First-principles data

DFT (r2SCAN) gives a-In2O3:F_i (at a site where it rests at charge -1 as a fluoride ion, with F bonded to In at 2.29 Å, In at 2.31 Å, In at 2.35 Å, Fermi level at the conduction band minimum, against ½F2) (remark: a learned potential made the glass; not checked against measurements; one site in one model) a formation energy (charge -1) of -3.01 eV. HSE06 on r2SCAN+rVV10 geometries gives an M-phase (P21/c) Hf0.5Zr0.5O2 (110) film with 8 layers of metal ions and vacuum on both sides (Hf and Zr in alternate planes, bare) (remark: not checked against measurements; the k-mesh can miss a band edge) an ionisation energy (face with the higher vacuum level) of 6.64 eV, an ionisation energy (face with the lower vacuum level) of 6.62 eV, an electron affinity (face with the higher vacuum level) of 1.56 eV, an electron affinity (face with the lower vacuum level) of 1.53 eV and a calculated band gap (counting any surface states) of 5.09 eV. DFT (r2SCAN) predicts that an O atom (bonded to 1 Ga and 3 Zn; 3.51 Å from the defect) at an O vacancy holding one H (charge -1; as H on metal; the missing O was bonded to 1 In, 1 Ga and 1 Zn; nearest metals Ga at 1.8 Å, Zn at 1.9 Å, In at 2.6 Å, Ga at 2.8 Å and Ga at 3.4 Å) in a-InGaZnO4 at a low density of 5.53 g/cm³ (remark: such values missed their lab check; a learned potential made the glass; metals trap two of the electrons, and in HSE06 such forms are almost never as stable as charge +1) has a quadrupole coupling C_Q of ¹⁷O of -4.25 MHz and a field-gradient asymmetry η of 0.23. r2SCAN ΔSCF on r2SCAN+rVV10 geometries predicts that a C atom (in CH3; bonded to 3 H, and to 3 W of the surface; one of 2 alike) of reacted InMe3 (split into CH3In (on W) and 2 × CH3 (on W)) on bare W(110) (coverage 0.88 per nm²) (remark: not checked against measurements; other products may be lower) has a core-level C 1s binding-energy shift (relative to C bonded to 3 H and In in gaseous InMe3, after adding the adsorbate-free surface's work function) of 0.02 eV, an initial-state part of the C 1s shift (relative to C bonded to 3 H and In in gaseous InMe3, after adding the adsorbate-free surface's work function) of 2.78 eV and a final-state (screening) part of the C 1s shift (relative to C bonded to 3 H and In in gaseous InMe3, after adding the adsorbate-free surface's work function) of -2.76 eV. ωB97M-V//r2SCAN+rVV10 gives the reaction AlH* + F* + SiH4(g) → AlH2* + SiH3F(g) at a top Al atom (originally bonded to 3 F and 3 O) on fluorinated alpha-Al2O3(0001), 10.2 F/nm² (in a rebuilt form of the surface, 1.37 nm² cell) (remark: not checked against measurements; a state may be metastable; the starting site has a lower form; the surface has many rebuilt forms, and lower ones may exist) a reaction energy of the ligand's uptake of 1.65 eV. r2SCAN ΔSCF on r2SCAN+rVV10 geometries predicts that a C atom (in C3H9Si; bonded to 3 H and Si; one of 3 alike) of reacted SiMe3Cl (split into C3H9Si (on O) and Cl (on Hf)) on hydroxylated monoclinic HfO2(-111) surface (2.3 terminal OH/nm², 2.3 bridging OH/nm²) (coverage 0.76 per nm²) (remark: its lab check passed, but had no case like this; other products may be lower) has a core-level C 1s binding energy (from the vacuum level of the adsorbate-free surface, calibrated to one measured line) of 289.29 eV. r2SCAN-D4//ωB97X-D3(BJ) gives the gas-phase dissociation AcOMe → CH3OC(O)CH2 + H (parent molecule: methyl acetate) (remark: not checked against measurements) a bond dissociation energy at 0 K of 3.95 eV. DFT (r2SCAN) predicts that wurtzite GaN with Zn on 16.7% of the cation sites and Ge on 16.7% of the cation sites (stress-free, one quasi-random Ga32Zn8Ge8N48 cell) (remark: the same calculation in r2SCAN+rVV10 missed its lab check) has an optical permittivity perpendicular to c of 5.63 and an optical permittivity along c of 5.81.